bare monoclinic ZrO2(-111), surface Zr atom (bonded to 6 O, and to F of the adsorbate; 0.8 Å below the adsorbate-free surface's top heavy atom) beside intact adsorbed HF, coverage 0.75 per nm² | HSE06 ΔSCF on r²SCAN+rVV10 geometries (remark: its lab check passed, but had no case like this; its calibration, in a metal, may not carry over; at best metastable, as a reacted form is lower; less sure for a transition metal in a compound) | EB(Zr 3d5/2) (adsorbate-free surface E_vac = 0, calibrated to one experimental line): 186.86 eV
bare TiN(100), Zr atom (in C9H17N2Zr; bonded to 2 N and 5 C, and to N of the surface) of the adsorbed product of the step ZrCp(NMe2)3 → Zr(C5H5)(NMe2)2* + NMe2*, coverage 0.86 per nm² | RPBE ΔSCF on r²SCAN+rVV10 geometries (remark: its lab check passed, but had no case like this; the program warned about the relaxation's electronic state; its calibration, in a metal, may not carry over; the product may have lower forms; less sure for a transition metal in a compound) | Zr 3d5/2 BE (vs. EF, one-point calibration to experiment): 179.94 eV
adsorbate-free Si(100) with buckled Si-Si dimers in a p(2×2) arrangement, Zr atom (bonded to 4 N, and to 2 Si of the surface) of intact adsorbed Zr(NEtMe)4, coverage 0.42 per nm² | PBEsol ΔSCF on r²SCAN+rVV10 geometries (remark: its lab check passed, but had no case like this; partly dissociated, with a bond stretched by over 18%; its calibration, in a metal, may not carry over; less sure, as electrons probably drifted into a level that the hole pulls down; less sure for a transition metal in a compound) | EB(Zr 3d5/2) (adsorbate-free surface E_vac = 0, calibrated to one experimental line): 185.53 eV